Q: What does r²SCAN+rVV10 give for orthorhombic In2Na5S2 in Cmcm, #63?
A: The average volume per atom is 23.7 Å³/atom.